DFT results

Within r2SCAN+rVV10//rev-vdW-DF2, the dissociation step H₂(a) → 2 H(a) over Ir(111) with an adlayer of 7.8 NH per nm² (simulation cell of 1.03 nm² in the surface plane) (remark: the same calculation in rev-vdW-DF2 missed its lab check on clean surfaces' barriers; the layer has a lower arrangement that the search missed; the barrier may be too high, as the path starts above the reactants' lowest state; counts from the reactant's rearranged layer; the top may be too high, as its layer is in a higher form than the reactant's; the saddle is mainly another motion than the bond's breaking) is found to have an energy of the transition state relative to the gas-phase reactant of 0.50 eV.
H loss from Si₃H₈* to give SiH₃SiH₂SiH₂* and H* on the Si-terminated (112) facet of tetragonal-phase WSi₂ already carrying 6.4 Br adatoms per nm² (simulation cell of 1.24 nm² in the surface plane) was studied in r2SCAN+rVV10//rev-vdW-DF2 (remark: the same calculation in rev-vdW-DF2 missed its lab check on clean surfaces' barriers; the layer has a lower arrangement that the search missed; the surface itself rearranges; the layer rearranges into a higher form than its reference, and a lower one may exist; the saddle is mainly another motion than the bond's breaking), where its energy of the transition state relative to the gas-phase reactant equals 0.64 eV.
Within rev-vdW-DF2, the reaction CH3OH* → CH2OH* + H* on Ru(0001) precovered with 9.8 CO per nm² (1.02 nm² cell) (remark: this method missed its lab check on clean surfaces' barriers; any barrier to entering the layer is left out) is found to have an energy of the transition state relative to the gas-phase reactant of 0.10 eV.
the reaction CH3CH2OH* → CH3CHOH* + H* on Mo(110) precovered with 5.3 I per nm² (1.12 nm² cell) was studied in rev-vdW-DF2 (remark: this method missed its lab check on clean surfaces' barriers; the barrier may be too high, as the path starts above the reactants' lowest state), where its energy of the transition state relative to the gas-phase reactant equals 0.31 eV and its energy of the transition state less that on the clean surface, both relative to the gas equals 0.57 eV.
Cl transfer to the surface (NbCl₅* → NbCl₄* + Cl*) on the Si-terminated NbSi₂(101̄2) slab with a preadsorbed I layer of 5.2 atoms nm⁻² (simulation cell of 1.53 nm² in the surface plane) was studied in RPBE//rev-vdW-DF2 (remark: any barrier to entering the layer is left out; only an estimate, as no saddle converged), where its energy of the transition state relative to the gas-phase reactant equals 0.62 eV.
the reaction Si2Cl6* → SiCl2SiCl3* + Cl* on Si-terminated CoSi2(111) precovered with 5.4 CH2CHCH2 per nm² (1.12 nm² cell) was studied in rev-vdW-DF2 (remark: this method missed its lab check on clean surfaces' barriers; the barrier may be too high, as the path starts above the reactants' lowest state; the surface itself rearranges; the layer rearranges into a higher form than its reference, and a lower one may exist; the barrier may be too low, as DFT didn't follow the whole path), where its energy of the transition state relative to the gas-phase reactant equals 0.76 eV.
the reaction HF* → F* + H* on Si-terminated tetragonal MoSi2(112) precovered with 16.9 F per nm² (1.24 nm² cell) was studied in rev-vdW-DF2 (remark: this method missed its lab check on clean surfaces' barriers; the layer has a lower arrangement that the search missed; the barrier may be too high, as the path starts above the reactants' lowest state; the surface itself rearranges; the layer rearranges into a higher form than its reference, and a lower one may exist; may include a further rebuilding of the surface), where its energy of the transition state relative to the gas-phase reactant equals 0.88 eV and its energy of the transition state less that on the clean surface, both relative to the gas equals 0.80 eV.
the reaction Rh(C2H4)2(acac)* → Rh(C2H4)2* + acac* on Rh(211) precovered with 7.9 O per nm² (1.78 nm² cell, acac: acetylacetonate) was studied in optB88-vdW//rev-vdW-DF2 (remark: the same calculation in rev-vdW-DF2 missed its lab check on clean surfaces' barriers; the barrier may be too high, as the path starts above the reactants' lowest state; the saddle has no imaginary mode on a rigid slab; the layer rearranges into a higher form than its reference, and a lower one may exist; any barrier to entering the layer is left out; DFT didn't follow the whole path), where its energy of the transition state relative to the gas-phase reactant equals -0.42 eV.
Within r2SCAN+rVV10//rev-vdW-DF2, the reaction Al(Cp)* → Al* + (Cp)* on Al-terminated NiAl(100) (remark: the same calculation in rev-vdW-DF2 missed its lab check; the barrier may be far too high, as the path may not begin at the reactant's lowest pose) is found to have an energy of the transition state relative to the gas-phase reactant of -2.19 eV.
the reaction Cu(hfac)2* → Cu(CF3C(O)CC(CF3)O)(hfac)* + H* on Al-terminated θ-CuAl2(001) precovered with 2.7 C2H5 per nm² (1.83 nm² cell, hfac: hexafluoroacetylacetonate) was studied in optB88-vdW//rev-vdW-DF2 (remark: the same calculation in rev-vdW-DF2 missed its lab check on clean surfaces' barriers; the surface itself rearranges; a lower path, on which other bonds change too, may exist; further bonds break past the saddle), where its energy of the transition state relative to the gas-phase reactant equals -3.50 eV.
the decomposition of AlI₃* to AlI₂* + I* over Al/Ir-terminated IrAl(110) in the presence of preadsorbed atomic chlorine (7.8 atoms/nm²) (simulation cell of 1.02 nm² in the surface plane) was studied in r2SCAN+rVV10//rev-vdW-DF2 (remark: the same calculation in rev-vdW-DF2 missed its lab check on clean surfaces' barriers; the barrier may be too high, as the path starts above the reactants' lowest state; any barrier to entering the layer is left out; the saddle is mainly another motion than the bond's breaking), where its energy of the transition state relative to the gas-phase reactant equals -0.54 eV.
Si₃H₈* → SiH₃SiH₂SiH₂* + H* on Ni/Si-terminated NiSi(111) with 1.7 preadsorbed CH₂CHCH₂ per nm² (simulation cell of 1.16 nm² in the surface plane) was studied in r2SCAN+rVV10//rev-vdW-DF2 (remark: the same calculation in rev-vdW-DF2 missed its lab check on clean surfaces' barriers; the saddle has no imaginary mode on a rigid slab; any barrier to entering the layer is left out; the saddle is mainly another motion than the bond's breaking), where its energy of the transition state relative to the gas-phase reactant equals -0.53 eV.
Within rev-vdW-DF2, the reaction Si2H6* → SiH3SiH2* + H* on Co/Si-terminated CoSi(100) precovered with 3.2 Me-amd per nm² (1.56 nm² cell, Me-amd: N,N'-dimethylacetamidinate) (remark: this method missed its lab check on clean surfaces' barriers; the layer has a lower arrangement that the search missed) is found to have an energy of the transition state relative to the gas-phase reactant of -0.86 eV.
Within rev-vdW-DF2, H transfer to the surface (SiH₃Cl* → SiH₂Cl* + H*) on the Si-terminated TaSi₂(101̄2) slab with a preadsorbed Br layer of 7.9 atoms nm⁻² (simulation cell of 1.53 nm² in the surface plane) (remark: this method missed its lab check on clean surfaces' barriers; the layer has a lower arrangement that the search missed; the surface itself rearranges; may include a further rebuilding of the surface) is found to have an energy of the transition state relative to the gas-phase reactant of 0.82 eV.
SiH₃N(CH₃)₂(ads) → N(CH₃)₂(ads) + SiH₃(ads) on the Si-terminated (110) surface of Mo₃Si at a PF₃ precoverage of 3.7 nm⁻² (simulation cell of 1.35 nm² in the surface plane) was studied in optB88-vdW//rev-vdW-DF2 (remark: the same calculation in rev-vdW-DF2 missed its lab check on clean surfaces' barriers), where its energy of the transition state relative to the gas-phase reactant equals -0.03 eV and its energy of the transition state less that on the clean surface, both relative to the gas equals 0.54 eV.
the reaction SiHCl3* → SiHCl2* + Cl* on Si-terminated NiSi2(111) precovered with 8.7 Cl per nm² (1.15 nm² cell) was studied in r2SCAN+rVV10//rev-vdW-DF2 (remark: the same calculation in rev-vdW-DF2 missed its lab check on clean surfaces' barriers; the barrier may be too high, as the path starts above the reactants' lowest state; the surface itself rearranges; the layer rearranges into a higher form than its reference, and a lower one may exist), where its energy of the transition state relative to the gas-phase reactant equals 2.82 eV.